| compound | symmetry | functional | result |
|---|---|---|---|
| CaPd2As2 | No. 139 | DFT-r2SCAN | electric field gradient Vzz at Ca -0.55 ×10²¹ V/m²; EFG asymmetry parameter η at the Ca site 0.00; size of the Ca NMR quadrupolar coupling CQ 0.544 MHz; highest-frequency Ca NQR line 0.116 MHz; electric field gradient Vzz at As 12.0 ×10²¹ V/m²; EFG asymmetry parameter η at the As site 0.00 |
| ZrNbTe4 | No. 10 | r2SCAN+rVV10 | Bader volume averaged over Zr sites 14.8 Å³; Bader volume averaged over Nb sites 15.9 Å³; Bader volume averaged over Te sites 35.3 Å³ |
| SrSeO4 | I41/a | DFT-r2SCAN | second-order elastic constant C11 133 GPa; second-order elastic constant C12 61.6 GPa; second-order elastic constant C13 49.9 GPa; second-order elastic constant C33 111 GPa; second-order elastic constant C44 38.3 GPa; second-order elastic constant C66 40.2 GPa |
| Pd8Bi4Se | No. 25 | DFT-r2SCAN | calculated band gap 0.0 eV |